Simulation summary

- amorphous SiO2 with 4.1 OH per nm², reaction [C4H7O2]* + Ru(EtCp)2 → EtCp* + [C4H7O2]Ru(EtCp) (Ru(EtCp)2 = bis(ethylcyclopentadienyl)ruthenium) at a full inhibitor layer of butanoic acid (bound by nPrCOOH + OH* → C4H7O2* + H2O; 3.4 per nm²), 1.45 nm² cell, gas at 10 Pa: transition-state theory on ωB97M-V//r2SCAN+rVV10 (remark: not checked against measurements; a higher saddle may lie on the way; from a constrained structure, not a true saddle; one patch of a glass that a learned potential made; the by-product is still bonded; the separated products may be too high; the slab has a lower form; with estimated vibrations) log₁₀ of the net reaction rate per surface site (s⁻¹) at 150 °C, side reactions ignored -43.4, log₁₀ of the net reaction rate per surface site (s⁻¹) at 250 °C, side reactions ignored -35.7, log₁₀ of the net reaction rate per surface site (s⁻¹) at 350 °C, side reactions ignored -30.5
- amorphous Si₃N₄ surface with 4.3 NH₂ nm⁻² and 4.3 NH nm⁻², reaction [C4H10N]H* + RuO4 → [C4H10N]ORuO2(OH)* at a full inhibitor layer of butylamine (bound by BuNH2 → C4H11N*; 1.7 per nm²), less one molecule per cell,, at a gas pressure of 10 Pa, in a 1.16 nm² simulation cell: transition-state theory on r2SCAN+rVV10 (remark: not checked against measurements; a higher saddle may lie on the way; a lower path may exist; an unconfirmed saddle; its edge-sharing tetrahedra may be unusually reactive; one patch of a glass that a learned potential made; the adsorbed precursor is ionized, so this holds only at about one per cell; the slab has a lower form; with estimated vibrations) log₁₀ of the net reaction rate per surface site (s⁻¹) at 150 °C, side reactions ignored -0.2, log₁₀ of the net reaction rate per surface site (s⁻¹) at 250 °C, side reactions ignored -0.2, log₁₀ of the net reaction rate per surface site (s⁻¹) at 350 °C, side reactions ignored -0.2